Simulation summary

Mg2CdZn3O6 (space group R3)
functional: SevenNet-0 (machine-learned potential)
isotropic shear modulus μ (Hill approximation): 37.66 GPa
VRH Young's modulus: 102.1 GPa
largest normal-mode wavenumber at the simulation cell's Brillouin-zone center: 556.3 cm⁻¹
E_mix (ref. MgZnO₂ and CdZnO₂, both P3m1): -3.345 meV atom⁻¹
VRH Poisson's ratio: 0.356
polycrystalline longitudinal sound velocity: 5.917 km s⁻¹

In₃GaSe₃S (space group #156), sulfur-site arsenic, under -3% of biaxial strain in the (0001) plane (on the ordered crystal's own axes), 1 in 4
functional: PBE+D3(BJ)
cell parameter a: 3.811 Å
lattice parameter c: 16.41 Å
average of the 3 shortest interatomic distances from the doping site: 2.572 Å
volume change per atom: -1.657 %

Cd₄ZnTe₅ (100) (space group #44), 9.2 Å film
functional: LDA
electron affinity χ: 3.96 eV

VCoSb (space group F-43m), neutral Co-on-V antisite, 24-atom cell
functional: PBEsol
remark: doubtful
mean outward relaxation of the nearest neighbours around the defect: 0.121 Å
maximum host-atom displacement Δr_max: 0.121 Å

ScNbN₂Br₂ (space group #25), sheet, 2 layers
functional: LDA
computed band-gap energy: 0.00 eV

cadmium selenide, (10-10) film, about 8 Å thick
functional: HSE06
electron affinity χ: 4.08 eV

GeSb2Te4 (space group C2/m)
functional: PET-OMat-S (machine-learned potential)
remark: doubtful
cell volume per atom: 30.0 Å³/atom

SrCuP (space group #194), phosphorus-site tellurium, 1 in 8
functional: r2SCAN+D3(BJ)-ATM
remark: doubtful
average DOS within approximately ±0.4 eV of the Fermi level: 0.203 states/eV per atom